| Compound | Case | Functional | Remark | E$_{form}$ (q = +1, most stable site) [eV] |
|---|---|---|---|---|
| low-density a-InGaZnO$_{4}$ (5.53 g/cm³) with interstitial H | N = 168 atoms, sample 4, E$_{F}$ − E$_{CBM}$ = 0, with respect to ½H$_{2}$ | DD-PBE0 | a learned potential made the glass; not checked against measurements | -0.59 |